formula  case  functional  shortest C(adsorbate)-Pt(surface) bond length [Å]
CO/Pt(111), clean surface  0.94 intact molecules per nm²  vdW-DF2  2.17